Simulation summary

compound & system & theory & remark & Arrhenius E$_a$ for molecular desorption at 250 °C [eV] & log10(k$_{des}$/s⁻¹) for molecular desorption at 150 °C & log10(k$_{des}$/s⁻¹) for molecular desorption at 250 °C & log10(k$_{des}$/s⁻¹) for molecular desorption at 350 °C & log10(k$_{des}$/s⁻¹) for molecular desorption at 450 °C \\
\hline
non-crystalline Si$_3$N$_4$ with 4.3 surface NH$_2$ and 4.3 surface NH per square nanometer & (tert-butyl)phosphine adsorbed, 1.16 nm² cell & transition-state theory on HSE06-D3(BJ)//r2SCAN+rVV10 & not checked against measurements; one patch of a glass that a learned potential made; the slab has a lower form & 0.54 & 9.8 & 11.1 & 11.9 & 12.4 \\